First-principles data

Crystal	Symmetry	System	Method	Remark	Result	expt.
orthorhombic CsNa2Bi	Pmmn, no. 59	external pressure of 3 GPa	HSE06	-	calculated smallest valence-to-conduction band gap at the same k-point 1.058 eV	-
Cd5ZnSTe5	P3m1	-	Stillinger-Weber (force field)	-	G_Hill 22.10 GPa; E_Hill 57.37 GPa; C11 80.21 GPa; C12 33.89 GPa; C13 29.37 GPa; C33 80.05 GPa	-
TiSiC2	R3m	at 4.5 GPa	r2SCAN	-	ΔV/V_0 -2.236 %	-
LaSc2InN4	I4/mmm	on the lattice of YSc2InN4	r2SCAN	-	average distance from each atom to its closest neighbor 2.282 Å; average nearest-neighbor distance at the 6-coordinate La site 2.363 Å	-
tetragonal Ca3Cd2Al	P4/mmm, no. 123	-	PET-MAD-S 1.6 (machine-learned potential)	-	lowest zone-centre optic mode frequency (negative when imaginary) 66.70 cm^-1	-
rhombohedral SnSb	R3m, no. 160	in the unit cell of BiSb	TM	-	N(E) within ~0.2 eV of E_F 0.515 states/eV per atom; average band velocity magnitude at E_F 10.86 10⁵ m/s	-
orthorhombic ordered Hf0.25Ti0.75N	Pmm2, no. 25	-	PBEsol	-	ρ(300 K) 19.9 micro-ohm cm	-
tetragonal LaCuGa2Al	I-4m2, no. 119	-	HSE06	-	V/N 19.4 Å³ per atom	-
monoclinic ordered Pb2ZnS1.5Se1.5	C2/m, no. 12	-	HSE12s+SOC	doubtful: the gap is so narrow that the bands may be crossed or inverted	calculated smallest valence-to-conduction band gap at the same k-point 0.971 eV	-
hexagonal LaAg2Al3	P6/mmm, no. 191	in the unit cell of LaPd2Al3	rMS-RPBEl	-	N(E) within ~0.2 eV of E_F 0.270 states/eV per atom	-
monoclinic ordered YScSe1.5S0.5	Pm, no. 6	-	LDA	-	N(E) within ~0.2 eV of E_F 0.282 states/eV per atom	-
Te	P3121	at 0.5 GPa	r2SCAN	-	incompressibility 21 GPa	Te (P3121) at ambient pressure: bulk modulus 23 GPa (298 K)
orthorhombic Ba2Bi2O7	Imma, no. 74	-	SevenNet-l3i5 (machine-learned potential)	-	incompressibility 87 GPa	-
LaAuGa6	P4/mmm	at 5 GPa	r2SCAN	-	a-axis lattice constant 4.433 Å; unit cell dimension c 7.599 Å; calculated density 8.386 g/cc; average distance from each atom to its closest neighbor 2.607 Å; smallest first-neighbour distance of lanthanum 3.302 Å; maximum distance from La to its first-shell neighbors 3.354 Å	-
tetragonal WIr2Ni	P4/mmm, no. 123	-	HSE06	-	θ_D from elastic constants 382.0 K	-
rhombohedral ordered Hg0.4Zn0.6S	R3m, no. 160	uniaxial [11-20] strain of -1%	HSE06	without LO-TO splitting	maximum zone-center phonon frequency (no LO-TO splitting) 336 cm^-1	-
trigonal ordered Sc0.25Ga0.25Al0.5N	P3m1, no. 156	uniaxially strained by -1.5% along [0001], zero transverse strain	SCAN	-	strain energy E_s 2.659 meV per atom; applied uniaxial stress (σ > 0 for tension) -4.651 GPa	-
V5Pt	Cmmm	-	PET-MAD-S 1.6 (machine-learned potential)	-	G_Hill 57.19 GPa; E_Hill 155.6 GPa; Voigt-Reuss-Hill Poisson ratio ν_VRH 0.360; v_L (polycrystal) 5.338 km s⁻¹; transverse elastic wave velocity in the polycrystal 2.494 km s⁻¹; θ_D from elastic constants 350.8 K	-
orthorhombic HgSnS	Pmn2_1, no. 31	-	sX-LDA	-	V/N 27.4 Å³ per atom	-
NbW3	Fm-3m	-	LAK	-	V/N 16.8 Å³ per atom	-
rhombohedral Rb2AuCl	R-3m, no. 166	-	r2SCAN	-	m_h* (harmonic average over directions) 2.795 m0	-
orthorhombic SrPbHf2S4O2	Imm2, no. 44	-	r2SCAN	-	average electronic part of the relative permittivity 6.858; zero-frequency electronic refractive index (directional average) 2.619	-
rhombohedral ordered K0.5Na0.5SnCl3	R3, no. 146	-	SG4	doubtful	average electronic part of the relative permittivity 3.162; zero-frequency electronic refractive index (directional average) 1.778; refractive index difference n_e − n_o -0.024	-
orthorhombic MgTa2O6	Amm2, no. 38	-	r2SCAN	doubtful	conduction-band effective mass 1.53 m0	-